First-principles data

## ordered Al0.75In0.25N in I4/mmm, uniaxially strained by -1.2% along [001]
DFT-LDA results
electron band mass: 0.35 mₑ

## Co3FeSi4 in R3
DFT (PBE) results
remark: doubtful: it includes the strain energy of another functional's geometry
formation enthalpy: -0.5 eV per atom

## Cu3Au-type Nb3Si
SevenNet-l3i5 (machine-learned potential) results
formation enthalpy: -0.2 eV per atom

## ordered Sn0.5Si0.5O2 in Pmn21, -0.5% equibiaxial strain in (001)
DFT (PBE) results
unit-cell parameter a: 2.971 Å
length of lattice vector b: 9.139 Å
c: 4.498 Å
ρ: 5.732 g/cm3
mean nearest-neighbour (NN) spacing: 1.873 Å
d_min(O–first shell): 1.785 Å